Computed values

BEEF-vdW on rescaled rev-vdW-DF2 geometries predicts that nitrogen interstitial in the subsurface region of θ-CuAl<sub>2</sub>(001) (Al-terminated) (7 N* per cell, areal density 9.6 nm⁻², weakest-binding one moved to its minimum-energy site in the first 2.15 Å under the surface, other N* staying adsorbed) (remark: the same calculation in rev-vdW-DF2 missed its lab check on pure metals; the layer reconstructs the surface, and other reconstructions may be lower; a whole plane shifted sideways, so it may depend on the slab's size; metastable, as a structure with another adatom moved lies lower; reference state: metastable, as a structure with another adatom moved lies lower) has an energy relative to adsorbed N of -0.59 eV.

rev-vdW-DF2//r²SCAN+rVV10 gives SiCl4 adsorbed on Si(100)-(2×1), with one NH2 and one H on each dimer, and every NH2 on the same side of the row (coverage 0.85 per nm², intact) (remark: not checked against measurements) an adsorption energy, negative when adsorption is favourable of -0.38 eV.

ωB97M-V//ωB97X-D3(BJ) predicts that the gas-phase reaction MoFCl<sub>2</sub>⁻ → MoCl<sub>2</sub>⁻ + F (remark: not checked against measurements) has a D(0 K) of 5.00 eV.

DD-PBE0 on HSE06 geometries gives the copper-nitrogen pair (Cu<sub>i</sub>–N<sub>O</sub>) in α-quartz O<sub>2</sub>Si (charge +1, spin 1/2, about C1 symmetry, nucleus: O with 2 Si at 1.63 to 1.64 Å, 2.64 Å from the atom with the most spin) a ¹⁷O Fermi contact term of -11.2 MHz, a ¹⁷O dipolar hyperfine coupling T (A∥ = a<sub>iso</sub> + 2T) of -2.28 MHz, a nuclear quadrupole coupling constant of ¹⁷O of -5.12 MHz and an atomic spin population (Voronoi partitioning) of 0.010 electrons.

ωB97M-V//ωB97X-D3(BJ) predicts that gaseous Bi(NMe2) (name: (dimethylamido)bismuth) (remark: not checked against measurements; a ground state's spin is unsure; spin-contaminated) has an IP_vert of 7.00 eV.

LC-ωPBE-D3(BJ)/SMD//B3LYP-D4 gives the reaction Si(OH)<sub>3</sub>-OH + F⁻ (Si–O cleavage, aq) (microsolvated by 3 extra waters, 1 mol/L etchant, associative route) (remark: this method missed its lab check; the change with temperature is unreliable) a lg(k/s⁻¹) per bond from Eyring theory at 80 °C and c(etchant) = 1 mol/L of -1.2.

RPBE//rev-vdW-DF2 gives CH<sub>2</sub>C(CH)CH on the Ru/Si-terminated CsCl-type RuSi(110) surface (remark: the same calculation in rev-vdW-DF2 missed its lab check) a ΔE<sub>f</sub> [CH<sub>4</sub>(g)/H<sub>2</sub>(g) reference] of 6.72 eV.

HSE06 (partly with r²SCAN force constants) + T-matrix and Boltzmann transport gives aluminum-site germanium in B3 AlAs (defect charge +1, concentration 1e20 cm⁻³, carrier-phonon scattering not included) (remark: the same calculation in r2SCAN missed its lab check on dopants that give free carriers) a LTC at 300 K with the defect modelled solely by its mass difference ΔM of 61.4 W/m-K.

HSE06 on r²SCAN geometries predicts that an O atom (bonded to 2 In and 1 Ga; 3.60 Å from the defect) at interstitial H (charge +1; as a hydroxyl; nearest metals Zn at 2.5 Å, In at 2.5 Å, Zn at 2.7 Å, In at 2.8 Å and Ga at 3.5 Å) in amorphous In-Ga-Zn oxide (In:Ga:Zn = 3:1:2) (remark: such values missed their lab check; a learned potential made the glass; includes a lasting rearrangement of the glass) has a NQCC C_Q for ¹⁷O of 5.44 MHz.

rev-vdW-DF2//r²SCAN+rVV10 gives the reaction Cl* + H* → HCl(g) (recombinative desorption) at the two atoms of one dimer (Si-Cl and Si-H) on otherwise H-covered Si0.75Ge0.25(001)-2×1, strained to the lattice of Si (−1.0%) (2.36 nm² cell) (remark: not checked against measurements; one random arrangement of the alloy) a ΔE<sub>rxn</sub> (separated products) of 2.76 eV, an energy of reaction to the adsorbed products (desorption not included) of 2.52 eV and a desorption energy of the volatile product of 0.24 eV.

r²SCAN+rVV10 predicts that one Kr atom in vitreous Si<sub>3</sub>N<sub>4</sub> (migration bottleneck of one amorphous cell, 5 Si and 5 N in the ring, nearest atom of the unperturbed glass 1.04 Å from the centre, shortest contact Kr···Si = 2.20 Å, at the saddle point) (remark: a learned potential made the glass; bonds of the glass change) has a maximum guest harmonic frequency in the frozen-host approximation of 330 1/cm and a 2nd highest harmonic frequency of the guest (host atoms fixed) of 260 1/cm.

r²SCAN+rVV10 on rescaled rev-vdW-DF2 geometries gives Cl in place of one Si atom 2.1 Å below the Sc-terminated ScSi(010) surface (axes c < a < b) (remark: the same calculation in rev-vdW-DF2 missed its lab check on pure metals; run without spin, though it may be magnetic) a reaction energy for substituting Cl for Si, consuming HCl(g) and yielding ½ H<sub>2</sub>(g) and Si(s) of 0.67 eV.

DLPNO-CCSD(T)/CBS//B3LYP-D4 plus ωB97M-V/SMD solvation gives the H<sub>3</sub>PO<sub>4</sub>-assisted hydrolysis of the Si–Si bond in the silicon cluster model SiH(SiH<sub>3</sub>)(OH)-SiH<sub>3</sub> in aqueous solution (microsolvated by 3 extra waters, 1 mol/L etchant, associative route) (remark: this method missed its lab check) a Gibbs energy of activation at 25 °C taken as the largest increase from the reactants or any preceding minimum of 124.7 kJ mol⁻¹ and a lg(k/s⁻¹) per bond from Eyring theory at 25 °C and c(etchant) = 1 mol/L of -9.1.

r2SCAN gives an O atom (bonded to 1 In, 1 Ga and 1 Zn; 2.56 Å from the defect) at an O vacancy holding two H (charge 0; as two H on metals; the missing O was bonded to 2 In, 1 Ga and 1 Zn; nearest metals Ga at 1.7 Å, Zn at 2.1 Å, In at 2.5 Å, In at 2.8 Å and Ga at 2.9 Å) in reduced-density amorphous InGaZnO<sub>4</sub> (ρ = 5.53 g cm⁻³) (remark: such values missed their lab check; a learned potential made the glass) a NQCC C_Q for ¹⁷O of 5.96 MHz and an electric-field-gradient (EFG) asymmetry η of 0.34.

CCSD(T)//PBE0-D3(BJ) predicts that the gas-phase reaction AlH2(CH2CHCH2) → AlH + CH3CHCH2 (remark: the same calculation in ωB97M-V missed its lab check on main-group barriers) has a single-step activation enthalpy at 298 K of 123.1 kJ mol⁻¹.

PBE0-D3(BJ)/SMD//B3LYP-D4 gives the process CH<sub>3</sub>C(O)OOH + Ge(GeH<sub>3</sub>)<sub>4</sub> → CH<sub>3</sub>COOH + Ge(GeH<sub>3</sub>)<sub>3</sub>(OGeH<sub>3</sub>) in the aqueous phase (1 M undissociated species in pure water, implicit solvent only) (remark: checked against only a few measurements) a Gibbs free energy of reaction at 25 °C of -313.3 kJ mol⁻¹.